First-principles data

Formula	Symmetry	Method	Theoretical smallest direct gap [eV]
Sr1 Te3	P$\bar{4}$2$_1$m, no. 113	r²SCANh	1.618